{"compound": "gas-phase dissociative electron attachment e⁻ + GeMe2Br → GeMe2 + Br⁻", "method": "B2GP-PLYP-D3(BJ)//ωB97X-D3(BJ)", "remark": "not checked against measurements; a structure keeps a stray imaginary mode", "E_th (thermochemical, 0 K) [eV]": -0.64}